Calculated properties

At the r2SCAN ΔSCF on r2SCAN+rVV10 geometries level, an O atom (bonded to H and C; donating an H bond to O) of intact adsorbed acetic acid on hydroxylated monoclinic HfO2(-111) surface (2.3 terminal OH/nm², 2.3 bridging OH/nm²) (surface concentration Γ = 0.76 nm⁻²) (remark: its lab check passed, but had no case like this; at best metastable, as a reacted form is lower) shows a binding energy Eb of the oxygen 1s level with respect to the vacuum level of the surface without adsorbates (calibrated to one measured line) of 538.25 eV, an O 1s core-level shift with respect to the substrate line of 3.05 eV, an O 1s initial-state shift vs. the substrate line of 1.56 eV and an O 1s core-level shift from the substrate line (final-state part only) of 1.49 eV.

At the PBEsol ΔSCF on r2SCAN+rVV10 geometries level, a surface O atom (bonded to Si, and to O of the adsorbate; accepting an H bond from O; 2.0 Å below the adsorbate-free surface's top heavy atom) beside adsorbed atomic O on amorphous SiO2 surface with OH at an areal density of 4.1 nm⁻² (surface concentration Γ = 0.69 nm⁻²) (remark: its lab check passed, but had no case like this; one small patch, and a learned potential made the glass; the surface is metastable, as it has a lower form; a bond of the surface opens; less sure, as electrons probably drifted into a level that the hole pulls down) shows a binding energy Eb of the oxygen 1s level with respect to the vacuum level of the surface without adsorbates (calibrated to one measured line) of 539.41 eV and an O 1s core-level shift with respect to the substrate line of 1.25 eV.

According to r2SCAN ΔSCF on r2SCAN+rVV10 geometries, a surface O atom (bonded to 5 Al; 2.2 Å below the adsorbate-free surface's top heavy atom; one of 2 alike) beside reacted AlEt3 (split into C2H5Al (on O) and 2 × C2H5 (on Al)) on bare α-Al2O3(0001) (coverage 0.73 per nm²) (remark: its lab check passed, but had no case like this; other products may be lower) has a binding energy Eb of the oxygen 1s level with respect to the vacuum level of the surface without adsorbates (calibrated to one measured line) of 535.73 eV, an O 1s core-level shift with respect to the substrate line of 0.39 eV, an O 1s initial-state shift vs. the substrate line of 0.43 eV and an O 1s core-level shift from the substrate line (final-state part only) of -0.04 eV.